Computed values

r2SCAN meta-GGA run on Hf1 Po1 (11-20) surface in P63/mmc, 5.6 Å thick finished: average DOS within approximately ±0.4 eV of the Fermi level = 0.640 states/eV per atom
DFT (PBEsol) run on C15b MgYNi4, neutral magnesium monovacancy (V(Mg)), 24-atom simulation cell finished: average DOS within approximately ±0.4 eV of the Fermi level = 0.876 states/eV per atom
HSE06 hybrid DFT run on Bi2 O6 U1 in P-3m1 finished: computed lowest direct band-gap energy E_dir = 3.256 eV
PET-OMat-S (machine-learned potential) run on triclinic CuWO4 (110) surface in P-1, 10.3 Å thick (remark: not the ground state) finished: surface energy per unit area = 0.8 J/m2